Q: What does rev-vdW-DF2 give for a sheet of GeSb2Te4 (R3m) (1 layer) (remark: doubtful)?
A: The conduction band minimum below the vacuum level is 4.94 eV.

Task: estimate the PBE result for BeGeAs<sub>2</sub>(11-20) surface (R3m) (3.9 Å slab).
Answer: conduction band minimum below the vacuum level 4.39 eV

Task: estimate the WC result for CdZn<sub>3</sub>O<sub>4</sub>(010) surface (Cm) (8.3 Å slab).
Answer: conduction band minimum below the vacuum level 4.95 eV

Q: What does PBEsol give for a 2D sheet of As<sub>2</sub>Sb<sub>2</sub>SeS<sub>5</sub> (remark: doubtful)?
A: The conduction band minimum below the vacuum level is 4.82 eV.

Q: What does r2SCAN+D3(BJ) give for 3C-silicon carbide(110) surface (F-43m) (slab thickness 4.6 Å, H-passivated)?
A: The conduction band minimum below the vacuum level is 2.35 eV.

Task: estimate the PBE+D3(BJ) result for a 2D sheet of HfZrS<sub>2</sub>Se<sub>2</sub> (Cm) (1L).
Answer: conduction band minimum below the vacuum level 5.15 eV

Q: What does PBE0 give for a 2D sheet of Sn<sub>2</sub>S<sub>3</sub>Se (C2/m) (2L)?
A: The conduction band minimum below the vacuum level is 4.65 eV.

Task: estimate the LDA result for a sheet of WO2 (P63/mmc) (4 layers).
Answer: conduction band minimum below the vacuum level 5.34 eV

Q: What does PBEsol give for a (101) film of Sc2BiO4Br (about 7 Å thick (on the ordered crystal's own axes))?
A: The conduction band minimum below the vacuum level is 2.61 eV.

Task: estimate the PBE+D3(BJ) result for a sheet of Janus SnSSe (P3m1) (5 layers) (remark: doubtful).
Answer: conduction band minimum below the vacuum level 6.07 eV

Task: estimate the PBEsol result for the (10-10) facet of CdS (cadmium sulphide) (P6<sub>3</sub>mc) (10.9 Å slab).
Answer: conduction band minimum below the vacuum level 4.68 eV
As measured, CdS (wurtzite, P63mc) has an electron affinity of 4.73 eV.

Task: estimate the SCAN result for vacancy-ordered double perovskite rubidium hexachloropalladate(111) surface (22.7 Å slab).
Answer: conduction band minimum below the vacuum level 5.47 eV

Q: What does PBE+D3 give for the (11-20) surface of MgHgZnTe3 (P3m1) (11.2 Å film)?
A: The conduction band minimum below the vacuum level is 3.89 eV.

Q: What does r2SCAN give for the (11-20) surface of SrCdSnH2 (P3m1) (9.5 Å film)?
A: The conduction band minimum below the vacuum level is 3.59 eV.

Task: estimate the PBE+D3(BJ) result for a sheet of InGaSeTe (P3m1) (4 layers) (remark: doubtful).
Answer: conduction band minimum below the vacuum level 4.29 eV

Task: estimate the HSE06@PBE result for Ge<sub>2</sub>N<sub>2</sub>O(010) surface (Cc) (5.4 Å slab).
Answer: conduction band minimum below the vacuum level 3.90 eV